First-principles data

Task: estimate the RPBE//rev-vdW-DF2 result for CH3CH2O on PF3/Mo(110) at a precoverage of 3.6 PF3/nm² (1.12 nm² of surface per periodic cell) (remark: the same calculation in rev-vdW-DF2 missed its lab check on clean surfaces).
Answer: formation energy (against CH4(g), H2O(g) and H2(g)) 1.00 eV and change in adsorption energy from the clean surface (positive if weaker) 0.04 eV

Task: estimate the r2SCAN+rVV10//rev-vdW-DF2 result for CHCHCCHC on Co/Si-terminated CoSi2(110) (remark: the same calculation in rev-vdW-DF2 missed its lab check).
Answer: formation energy (against CH4(g) and H2(g)) 5.88 eV

Task: estimate the B3LYP-D4/C-PCM result for Ge–Ge bond scission in Ge(OH)3-GeH3 (Ge cluster model) by aqueous OH⁻ in the presence of N(CH3)4⁺ (3 additional explicit water molecules, 1 M preassociated etchant, associative pathway) (remark: this method missed its lab check; ωB97M-V's barriers for Ge and SiGe are far above those from measured etch rates).
Answer: Gibbs energy rise at 25 °C (between the two points that set ωB97M-V's barrier) 77.6 kJ/mol

Q: What does r2SCAN+rVV10//rev-vdW-DF2 give for the reaction Ru(tmm)(CO)3* → Ru(CO)3* + tmm* on Ru(10-15) precovered with 2.4 tmm per nm² (1.69 nm² cell, tmm: trimethylenemethane) (remark: the same calculation in rev-vdW-DF2 missed its lab check on clean surfaces' barriers; the barrier may be far too high, as the path may not begin at the reactant's lowest pose)?
A: The energy of the transition state relative to the gas-phase reactant is -3.27 eV.

Q: What does r2SCAN on HSE06 geometries give for the carbon-boron pair (C_i–B_C) in cubic C [Fd-3m] (charge 0, spin 1/2, about Cs symmetry, nucleus: C with 3 C at 1.53 to 1.55 Å and 1 B at 1.57 Å, 2.29 Å from the atom with the most spin, mean of 2 alike) (remark: in a test radical the isotropic part was over 25% off the all-electron value)?
A: The isotropic ¹³C hyperfine coupling a is 36.0 MHz and the axial ¹³C hyperfine coupling b (A∥ = a + 2b) is 3.99 MHz.

Q: What does RPBE on rescaled PBEsol geometries give for the step edge parallel to [001] between (110) terraces of cubic Cu [Fm-3m] (not reconstructed, height of one monolayer) (remark: not checked against measurements; not resolved from the numerical error)?
A: The step-step repulsion coefficient A (in an energy per length of A/w² for terraces of width w) is 15 meV Å.

Task: estimate the TASK result for interstitial H near the interface of SiO2 on Si(001) (0.6 Å into the amorphous SiO2 from interface 1, bonded to 2 Si at charge +1, bonded to 1 Si at charge -1) (remark: one site in one model; a metastable level in HSE06; its rebonding leaves an atom further out short of a bond; the same calculation in HSE06 missed its lab check).
Answer: transition level above valence band of Si (0/-1) 0.77 eV

Task: estimate the DD-PBE0 on HSE06 geometries result for N on O's site next to Sr on La's site in hexagonal La2O3 [P-3m1] (charge +3, spin 1/2, on the O site with 4 La at a mean 2.39 Å, about C1 symmetry, nucleus: La with 7 O at 2.34 to 2.78 Å, 3.78 Å from the atom with the most spin, mean of 2 alike) (remark: the isotropic part lacks core polarization).
Answer: isotropic ¹³⁹La hyperfine coupling a 13.0 MHz and axial ¹³⁹La hyperfine coupling b (A∥ = a + 2b) 2.67 MHz

Q: What does HSE06 ΔSCF give for an Al atom (bonded to 3 N at 1.81 to 1.82 Å; 2.4 Å from the defect's centre; 0.8 Å into the Al0.25Ga0.75N from the interface at the N face (000-1) of GaN) at an N vacancy (charge +3; 1.6 Å into the Al0.25Ga0.75N from the interface at the N face (000-1) of GaN) in a stack of pseudomorphic Al0.25Ga0.75N on GaN(0001) (remark: atoms' shifts narrowly missed their lab check; one small model of the interface; the alloy is an ordered stand-in; the frozen core made Al's shifts 12% off in test molecules)?
A: The core-level Al 2p binding-energy shift (relative to the same atom without the defect) is 1.83 eV.

Q: What does LAK on r2SCAN geometries give for an In atom (bonded to 5 O; to 6 O without the defect; 2.63 Å from the defect) at an O vacancy holding one H (charge +1; as H on metal; the missing O was bonded to 3 In and 1 Ga; nearest metals In at 2.1 Å, In at 2.1 Å, Ga at 2.4 Å, In at 2.6 Å and In at 3.6 Å) in amorphous In-Ga mixed oxide with a molar In-to-Ga ratio of 3:1 (remark: such values missed their lab check, which had only other elements; a learned potential made the glass; the sign means little, as η is near 1)?
A: The quadrupole coupling C_Q of ¹¹⁵In is 214 MHz.

Task: estimate the r²SCAN result for Ba on Nb's site in B-Nb2O5 [C2/c].
Answer: distance from the Ba atom to its nearest neighbour, O (charge -1) 2.45 Å, displacement of the Ba atom from the lattice site (charge -1) 0.58 Å, distance from the Ba atom to its nearest neighbour, O (charge -3) 2.43 Å and displacement of the Ba atom from the lattice site (charge -3) 0.52 Å

Task: estimate the r2SCAN+rVV10 on rev-vdW-DF2 geometries result for an ordered monolayer of the phosphonic acid C12H24F3O3P (R-PO(OH)2 → RPO3H* + H*, R = 12,12,12-trifluorododecyl, H* on a surface anion) on uncoated wurtzite-phase ZnO (10-10) (2.98 molecules per square nanometre, with 1 in the computational cell) (remark: this kind of calculation missed its lab check; such changes were mostly too negative).
Answer: change in work function on coating (the step in the vacuum level, with no band bending) 0.18 eV

Task: estimate the LAK on r2SCAN geometries result for the F-43m phase of BP with Sn-for-B substitution at 3.12% of the B positions (doping level 1.3×10²¹ cm⁻³) (periodic dopants in charge state q = 0, undoped lattice parameters from r2SCAN, w/o SOC) (remark: the same calculation in HSE06 missed its lab check).
Answer: Fermi level above the valence band edge 1.870 eV, optical effective mass of the electrons 0.417 m_e and unscreened plasma energy 2.10 eV

Q: What does optB88-vdW//rev-vdW-DF2 give for the reaction Ti(N(CH3)2)2Cl2* → Ti(CH3NCH2)(N(CH3)2)Cl2* + H* on Al-terminated Al3Ti(110) precovered with 5.0 C2H5 per nm² (1.4 nm² of surface per periodic cell) (remark: the same calculation in rev-vdW-DF2 missed its lab check on clean surfaces' barriers; the barrier may be too high, as the path starts above the reactants' lowest state; the program warned about an electronic state; the layer rearranges into a higher form than its reference, and a lower one may exist; it binds differently on the clean surface)?
A: The energy of the transition state less that on the clean surface, both relative to the gas is 2.01 eV.

Q: What does r2SCAN molecular dynamics give for the recoil ejection of ZnCl from the surface of reconstructed amorphous InGaZnO4 with OH, then OH replaced by Cl at 6.9 per nm² (one trajectory at a recoil energy of 13.2 eV, collective outward-normal kick to ZnCl including bridging ligands, 3 Zn-O, 1 Zn-Cl and 2 Cl-Zn surface bonds, Zn 1.70 Å below the highest atom, 1.16 nm² cell, 0 K) (remark: a learned potential made the glass)?
A: The gain in potential energy (at 10.25 fs) is 0.99 eV, the gain in potential energy (at 21.63 fs) is 2.33 eV, the gain in potential energy (at 33.74 fs) is 2.91 eV, the gain in potential energy (at 46.46 fs) is 3.32 eV, the gain in potential energy (at 59.17 fs) is 4.41 eV and the gain in potential energy (at 71.74 fs) is 5.08 eV.

Task: estimate the RPBE//r2SCAN+rVV10 result for the reaction AlMe2* → AlMe* + Me* (further dissociation; following AlMe3 → AlMe2* + Me*; the grafted Al is bonded to three O of the surface) on pristine α-Al2O3(0001) (cell cross-section 1.37 nm² parallel to the surface) (remark: not checked against measurements; other bonds change too).
Answer: reaction energy -0.59 eV